First-principles data

At the GGA-PBEsol level, perovskite SrTiO3 with 4 Sr replaced by Ba in a supercell of 8 formula units (one special quasirandom structure, stress-free) (remark: not checked against measurements) shows a total energy relative to the perovskite end members (0.5 SrTiO3 + 0.5 BaTiO3) of 16.9 meV per formula unit.
At the HSE06 on r²SCAN+rVV10 geometries level, a (111) superlattice of perovskite SrTiO3 and BaTiO3 (1 and 1 cation planes in turn, stress-free) (remark: not checked against measurements) shows a total energy relative to the perovskite end members (0.5 SrTiO3 + 0.5 BaTiO3) of 45.2 meV per formula unit.